{"formula": "Sr₃P₆O₆N₈", "sg": "P3̄", "case": "F-on-O substitution", "xc": "r2SCAN with HSE06 band edges", "remark": "further charges may be stable", "emission FWHM at room temperature for electron capture in charge state 0 [eV]": 0.89}
{"formula": "Be₂TeSe", "sg": "I4̄2d", "case": "Se-site vacancy", "xc": "r2SCAN with HSE06 band edges", "emission FWHM at room temperature for electron capture in charge state +1 [eV]": 0.44}